Simulation summary

formula & method & formation energy relative to the atom in crystalline Si [eV] & energy change in the hop [eV] \\
\hline
Si⁰–Si¹⁺–O migration step of silicon at the boundary between (111)-oriented silicon and SiO$_2$ (structural model A, entry 34, 2.35 Å Si–Si separation, 139° Si–O–Si angle) & PET-MAD (a learned potential) & 4.10 & -0.961 \\